Simulation summary

zinc-blende SiC (3C, F-43m) with 3.12% Pb substitution on the C sublattice (1.5×10²¹ dopants/cm³), periodic neutral impurities, r2SCAN lattice of the undoped host, spin-orbit coupling neglected
functional: TASK on r2SCAN geometries
remark: not checked against measurements; the valence band edge is ill-defined
calculated mean energy of the Pb p level in the gap (above the valence band edge): 0.96 eV
calculated bottom of the Pb p level in the gap (above the valence band edge): 0.57 eV
calculated top of the Pb p level in the gap (above the valence band edge): 1.26 eV
filling of the Pb p level in the gap: 100 %
share on Pb of the Pb p level in the gap: 32 %